DFT results

Task: estimate the DFT-PBEsol result for the (010) surface of NiCo₂Se₄ [C2/m, #12] (7.1 Å film).
Answer: work function φ 5.08 eV

Q: What does sX-LDA give for FrLuS₂ [R3̄m, #166]?
A: The calculated direct band gap is 2.835 eV.

Task: estimate the DFT (r2SCAN) result for the (101̄0) surface of Ta₃W₄Mo₂ [P3̄m1, #164] (7.8 Å film).
Answer: electronic density of states near the Fermi level (within about 0.2 eV) 0.857 states/eV per atom

Task: estimate the optB86b-vdW result for a vanadium dopant on a Ge site in Hf₃Ge₂ [P4/mbm, #127] (1 in 12) (remark: doubtful: it includes the strain energy of another functional's geometry).
Answer: substitution energy E_sub 2.48 eV

Q: What does mBEEF give for a neutral As interstitial in Ga3BN2As2 [Cm] (32-atom cell)?
A: The electronic density of states near the Fermi level (within about 0.4 eV) is 0.114 states/eV per atom.

Task: estimate the DFT (r2SCAN) result for PbCd₄Te₅ [I4/m, #87].
Answer: D_calc 7.304 g/cm3, mean nearest-neighbour distance 3.011 Å, a-axis lattice constant 9.698 Å, lattice constant c 6.260 Å and average distance between Cd and its 6 nearest neighbours 3.069 Å

Q: What does DFT (r2SCAN) give for the (001) surface of HfZrCuSi₄ [Cmcm, #63] (9.1 Å film)?
A: The surface energy σ is 1.88 J/m².

Task: estimate the hybrid DFT (HSE06) result for Cs₂PdBi₂ [Cmcm, #63].
Answer: a-axis lattice constant 7.892 Å, lattice parameter b 15.23 Å, lattice constant c 7.054 Å, D_calc 6.193 g/cm3, mean nearest-neighbour distance 3.138 Å and smallest interatomic separation 2.751 Å

Q: What does hybrid DFT (HSE06) give for TiCu₆Al₆ [C2/m, #12]?
A: The electronic density of states near the Fermi level (within about 0.4 eV) is 0.250 states/eV per atom.

Q: What does vdW-DF-cx give for a film, in (100) orientation, of IrNi₄ (about 8 Å thick ({310} on the underlying cubic axes), with Cu for the outermost Ni)?
A: The calculated bandgap energy is 0.00 eV.

Q: What does MS-PBEl give for MnFeAs [F-43m] (remark: doubtful: it includes the strain energy of another functional's geometry)?
A: The formation energy from the elements is -0.13 eV/atom.

Task: estimate the DFT (LDA) result for the (112̄0) surface of Zr₂Sn [P6₃/mmc, #194] (10.0 Å film) (remark: doubtful: it includes the strain energy of another functional's geometry).
Answer: surface energy σ 1.60 J/m²

Task: estimate the DFT (r2SCAN) result for the (010) surface of Y₂Hf₂N₃ [C2/m, #12] (5.0 Å film).
Answer: surface energy σ 2.03 J/m²

Q: What does optB88-vdW give for CaLa₂Ag₂Al₇ [R3m, #160] (remark: doubtful: it includes the strain energy of another functional's geometry)?
A: The formation energy referenced to the R3̄m phases of Ca₃Ag₂Al₇ and La₃Ag₂Al₇ is 2.869 meV per atom.

Task: estimate the PBEsol+DMFT result for the V_Al[0] defect in Sr₂RuAlO₆ [Fm3̄m, #225] (40-atom cell) (remark: not the ground state).
Answer: largest persistent d-electron local moment in the paramagnet 1.882 Bohr magnetons and largest instantaneous d-shell magnetic moment 2.351 Bohr magnetons

Task: estimate the B1WC result for the Ga_Zn defect in Fr₂ZnSe₂ [Ibam, #72] (1 in 6) (remark: doubtful).
Answer: total spin moment m_s of the cell 0.500 Bohr magnetons and maximum local spin moment 0.129 Bohr magnetons